Computed values

At the HSEsol level, LaScO₂Se (space group Cmcm) (+2.4% uniaxial strain parallel to [100]) shows a calculated band-gap energy of 3.0 eV.

At the HSE06 level, intermetallic CoFe (space group Pnma) (fixed CoRh cell) shows a calculated band-gap energy of 0.0 eV. Experimentally, unstrained CoFe (phase not stated) has a band gap of 0 eV (metallic, no gap).

According to LDA, ordered Hf₀.₅Ti₀.₅SiO₄ (space group I4̄m2) has a calculated band-gap energy of 2.6 eV.

According to LDA, Au2In2Sb (space group P-3m1) (-1% biaxial strain in the (0001) plane) has a calculated band-gap energy of 0.0 eV.